r²SCAN+rVV10 gives CaNb2O4(011) (Pbcm) with a HfZrO4(101) (P-1) [baddeleyite (-101)] overlayer a work of separation of 2.81 J/m², a shortest distance across of 1.97 Å and an interface dipole of -0.110 eV.
r²SCAN+rVV10 gives Cmcm ScGe(010) on Pnma GdScO3(100), fit 3 (remark: this method failed a lab check: work of separation) a work of separation of 1.53 J/m².
r²SCAN+rVV10 predicts that BiOBr(001) (P4/nmm) with a KMgF3(100) (Pm-3m) overlayer, fit 2 has a work of separation of 0.229 J/m², a shortest distance across of 3.11 Å and an interface dipole of -0.0870 eV.
r²SCAN+rVV10 predicts that InP(100) (F-43m) with a BiOCl(001) (P4/nmm) overlayer has a work of separation of 0.227 J/m², a shortest distance across of 3.24 Å and an interface dipole of -0.308 eV.
r²SCAN+rVV10 gives AlInP2(100) (P-4m2) [zincblende (110)] with a TaVO5(100) (Pnma) overlayer a work of separation of 0.882 J/m², a shortest distance across of 1.79 Å and an interface dipole of 0.501 eV.
r²SCAN+rVV10 predicts that R-3m Y2C(0001) on P63/mmc WS2(0001) (remark: this method failed a lab check: work of separation) has a work of separation of 1.52 J/m².
r²SCAN+rVV10 predicts that Pnma PtSi(100) on F-43m NiMnSb(111), fit 2 has a work of separation of 3.59 J/m², a shortest distance across of 2.17 Å and a contact potential of 0.959 eV.
r²SCAN+rVV10 predicts that Pm-3m Ca3SnO(110) on P63mc CdSe(11-20) has a work of separation of 1.08 J/m², a shortest distance across of 2.73 Å and an interface dipole of -1.98 eV.
r²SCAN+rVV10 gives HfZrO4(001) (P21) [ferroelectric hafnia (100)] with a SiO2(110) (I-42d) overlayer a work of separation of 3.20 J/m², a shortest distance across of 1.64 Å and an interface dipole of 1.35 eV.
r²SCAN+rVV10 gives Sc3InN(100) (Pm-3m) with a Li(100) (Im-3m) overlayer a work of separation of 1.38 J/m², a shortest distance across of 2.01 Å and a contact potential of -0.361 eV.
r²SCAN+rVV10 gives HfO2(110) (Fm-3m) with a BaTiO3(010) (Amm2) overlayer a work of separation of 1.99 J/m², a shortest distance across of 1.93 Å and an interface dipole of -0.111 eV.
r²SCAN+rVV10 predicts that Bi2GeTe4(0001) (R-3m) with a Bi2Ir2O7(111) (Fd-3m) overlayer (remark: this method failed a lab check: work of separation) has a work of separation of 0.724 J/m².
r²SCAN+rVV10 predicts that C2/m MgV2O6(001) on P-4m2 Ga2AsP(100) [zincblende (110)] has a work of separation of 0.481 J/m², a shortest distance across of 1.97 Å and an interface dipole of -0.0120 eV.
r²SCAN+rVV10 predicts that Pm-3m SmRh(110) on F-43m InAs(110) (remark: this method failed a lab check: work of separation) has a work of separation of 2.03 J/m².
r²SCAN+rVV10 predicts that Mg2V2O7(001) (P-1) with a Sb(01-15) (R-3m) overlayer (remark: this method failed a lab check: work of separation) has a work of separation of 0.247 J/m².
r²SCAN+rVV10 gives Li3P(10-10) (P63/mmc) with a K2Se3(110) (Cmc21) overlayer a work of separation of 0.672 J/m², a shortest distance across of 2.35 Å and an interface dipole of 1.29 eV.
r²SCAN+rVV10 gives CdSiAs2(110) (I-42d) with an Al(100) (Fm-3m) overlayer (remark: this method failed a lab check: work of separation) a work of separation of 1.07 J/m².
r²SCAN+rVV10 predicts that Pt(111) (Fm-3m) with a Cu6Sn5(100) (C2/c) overlayer has a work of separation of 3.24 J/m², a shortest distance across of 2.50 Å and a contact potential of -1.22 eV.
As measured, Cu on WC has a work of adhesion of 2.5 J/m² (1373 K, liquid metal, nonreactive, contact angle). r²SCAN+rVV10 predicts that Cu(111) on C-terminated tungsten carbide-type WC(0001) has a work of separation of 4.48 J/m², a work of adhesion (at most twice the metal's surface energy) of 3.71 J/m², a contact angle of 0 degrees and a spacing of 1.50 Å.
r²SCAN+rVV10 predicts that I-42m Ag2ZnSnS4(001) on Pmc21 AlInN2(010) [wurtzite (10-10)] has a work of separation of 1.06 J/m², a shortest distance across of 2.14 Å and an interface dipole of 0.0306 eV.
r²SCAN+rVV10 predicts that CuInSe2(110) (I-42d) with a PbF2(110) (Fm-3m) overlayer has a work of separation of 0.582 J/m², a shortest distance across of 2.12 Å and an interface dipole of -0.995 eV.
r²SCAN+rVV10 gives CdP2(100) (Pna21) with a Li(100) (Im-3m) overlayer (remark: this method failed a lab check: work of separation) a work of separation of 1.37 J/m².
r²SCAN+rVV10 gives Ir(001) on HfO2(101) (tetragonal zirconia structure) (remark: this method failed a lab check: a work of adhesion's change between two substrates) a work of separation of 1.79 J/m², a work of adhesion (at most twice the metal's surface energy) of 1.79 J/m² and a contact angle of 120 degrees.
r²SCAN+rVV10 gives RbO(011) (Immm) with a Nb(111) (Im-3m) overlayer (remark: this method failed a lab check: work of separation) a work of separation of 2.06 J/m².